Calculated properties

| Formula | Space group | System | Functional | Remark | Result |
|---|---|---|---|---|---|
| NbN | Fm3̄m | compression ∥ [110], all other σij = 0 | RPBE | in r2SCAN the structure is unstable, or nearly so, even before it's strained | true compressive stress at 6.8% compression 15.2 GPa; true compressive stress at 7% compression 14.5 GPa; true compressive stress at 8% compression 12.9 GPa |
| first intermediate in the aqueous cleavage of the Si-N bond of Si(NH2)(OH)2-NHSiH3 (a cluster model of silicon nitride) by HO2⁻ (keeping its O-O bond) | - | 3 further explicit waters, etchant at 1 mol/L, associative path; at this point: adduct | B3LYP-D4/C-PCM | - | r(Si–N_leaving) 1.745 Å |